{"formula": "FeTbSi2(010)", "sg": "P21/m", "xc": "r²SCAN", "surface energy [J/m2]": 1.44}
{"formula": "epsilon-Ti2N", "sg": "P42/mnm", "case": "(101) surface", "xc": "r²SCAN", "work function [eV]": 3.03}
{"formula": "In2CdAg2S5", "sg": "I-42d", "xc": "r²SCAN", "formation energy [eV/atom]": -0.62}
{"formula": "michenerite (PdBiTe)", "case": "neutral Te vacancy", "xc": "r²SCAN+rVV10", "change of the net moment by a vacancy [μB]": 0.00}